{"compound": "vacancy-compensated Ga-doped Pca2₁ ZrO2, Ga on 6.25% of cation sites and vacancies on 1.56% of O sites", "system": "(111) film at -1% biaxial strain, one quasi-random Zr30Ga2O63 cell, uniform polarization reversal with oxygen crossing the cation planes, through Pbcm", "method": "PBEsol", "remark": "not checked against measurements; the polar phase is strongly distorted", "switching barrier E_b [meV per formula unit]": 118.8, "relative energy of the reversed state (initial state = 0, dopants not redistributed) [meV per formula unit]": 6.8, "P_s = ΔP/2 along the c axis [μC cm⁻²]": 74.0}
{"compound": "HfO2:Ti (Pca2₁, Ti on 6.25% of cation sites)", "system": "(001) film at 0% biaxial strain, one quasi-random Hf30Ti2O64 cell, uniform polarization reversal through the tetragonal structure", "method": "r2SCAN+rVV10", "remark": "not checked against measurements", "switching barrier E_b [meV per formula unit]": 75.1, "relative energy of the reversed state (initial state = 0, dopants not redistributed) [meV per formula unit]": 2.0, "P_s = ΔP/2 along the c axis [μC cm⁻²]": 54.0}